| Crystal | Symmetry | System | Functional | Remark | Density of states within about 0.4 eV of the Fermi level [states/eV per atom] |
|---|---|---|---|---|---|
| TiSnNbS<sub>6</sub> | Cm, monoclinic | Bi<sub>Sn</sub>, Bi doping level: 16.7% | r2SCAN+D3(BJ)+SOC | - | 0.311 |
| ScNb2Si2 | P4/mbm | neutral Nb-on-Sc antisite, 30-atom cell | HSE12+SOC | doubtful | 0.258 |
| MgTi<sub>5</sub>N<sub>6</sub> | C2/m, monoclinic | W<sub>Ti</sub> (site 3 of 3), 1/15 substitution | r2SCAN+SOC | - | 0.302 |
| MgTiAuAg | F-43m, cubic | Ni<sub>Ag</sub>, 1/8 substitution | HSE06 | - | 0.491 |